Q: What does r²SCAN give for VAlB<sub>4</sub> in Immm?
A: The cell volume per atom is 8.1 Å^3/atom.